Simulation summary

Formula & System & Functional & Remark & Shortest d(Al–Al) [angstrom] & Shortest Al–Ru nearest-neighbor distance [angstrom] & Shortest Al–C nearest-neighbor distance [angstrom] & Shortest d(Ru–Ru) [angstrom] & Shortest Ru–C nearest-neighbor distance [angstrom] & Shortest d(C–C) [angstrom] \\
\hline
amorphous Ru36Al24C40 & melt-quenched & PBEsol & some light atoms bonded to each other; not fully relaxed; a learned potential made the glass & 2.52 & 2.39 & 1.91 & 2.49 & 1.85 & 1.32 \\